Calculated properties

| formula | space group | case | functional | remark | result |
|---|---|---|---|---|---|
| ZnFeAl$_{2}$Te$_{6}$ | R-3m | - | r2SCAN+rVV10 | - | density ρ 5.50 g/cc; signed distance to the hull of all other phases (positive above) 137 meV/atom; crystal binding energy relative to isolated atoms 3.19 eV atom⁻¹; N(E$_{F}$) 0.31 per eV per atom |
| RhZn3As3 | P1 | - | r2SCAN+rVV10 | - | heat of formation -0.26 eV atom⁻¹ |
| BaCrAs | P4/nmm | - | r2SCAN+rVV10 | - | calculated bandgap 0.00 eV |
| Mn$_{4}$SiO$_{10}$ | P4$_{2}$/mnm | - | r2SCAN+U | - | maximum local moment m$_{max}$ 2.52 μ_B; saturation magnetisation μ_0M_s 0.00 T; E(lowest non-FM order) − E(FM) -31 meV per magnetic atom |
| Cu2MoO5 | Cmce | - | r2SCAN+U | - | total magnetic moment per atom 0.00 Bohr magnetons per atom |
| ThMn$_{4}$Al$_{8}$ | I4/mmm | - | r2SCAN | - | average volume per atom 16.0 Å3/atom |
| Fe$_{11}$Co$_{2}$Pd$_{3}$ | Pm-3m | (111) slab | r2SCAN | - | surface energy 2.35 J/m² |
| NiMoN$_{2}$ | Amm2 | - | r2SCAN | the magnetic order is undecided | maximum local moment m$_{max}$ 0.05 μ_B; saturation magnetisation μ_0M_s 0.02 T; magnitude of the spin polarization at the Fermi level 12 %; E(lowest non-FM order) − E(FM) 0.0 meV per magnetic atom |
| SnSb2O7 | Pnma | - | r2SCAN+rVV10 | - | density ρ 6.76 g/cc; signed distance to the hull of all other phases (positive above) 8 meV/atom; crystal binding energy relative to isolated atoms 4.52 eV atom⁻¹ |
| Cs$_{2}$RbScF$_{6}$ | Fm-3m | - | r2SCAN | - | rigidity modulus 15 GPa; Young modulus 39 GPa |
| Zn2OTe | P21 | - | r2SCAN+rVV10 | - | heat of formation -1.02 eV atom⁻¹ |
| NbO-type ReN | - | - | r2SCAN | - | density ρ 15.14 g/cc; signed distance to the hull of all other phases (positive above) 26 meV/atom; crystal binding energy relative to isolated atoms 6.21 eV atom⁻¹; N(E$_{F}$) 0.51 per eV per atom |